Calculated properties

Ga4As3P in P-43m, As vacancy (VAs) | r²SCAN with HSE06 band edges | zero-phonon line for hole capture in charge state 0 0.90 eV | relaxation energy E_rel (hole capture, initial charge 0) 0.74 eV | mean phonon energy E_ph for capture of a hole by the 0 charge state 12 meV | lower limit on the Huang–Rhys factor for hole capture by a center of charge 0 61.4 | classical hole capture barrier from the configuration coordinate diagram (initial charge 0) 0.01 eV